Calculated properties

unfunctionalized TiN(100), ordered monolayer of the thiol C11H22S (R-SH → RS* + ½ H2, R = undec-10-enyl), surface density 4.48 molecules per nm², 2 in each cell by rev-vdW-DF2 (remark: this kind of calculation missed its lab check; such tilts were far too large) => tail tilt ⟨θ⟩ from the surface normal 35.5 deg